First-principles data

cubic Ca$_2$SiGeO$_6$ [Fm$\bar{3}$m, no. 225]
functional: r2SCAN+D3(BJ)
remark: doubtful: the cell and its end members may not have kept one structure
alloy formation enthalpy from the Pm$\bar{3}$m parent compounds CaSiO$_3$ and CaGeO$_3$: 1.313 meV atom⁻¹